Simulation summary

Ag substituting for Cu at the Σ5 (310)[001] symmetric tilt grain boundary in θ-CuAl2, 1.1 solute atoms/nm² | RPBE (remark: not checked against measurements; may include another fault beside the boundary) | ΔE_seg, most stable site, referenced to the like site in bulk CuAl2 (negative for binding): -0.07 eV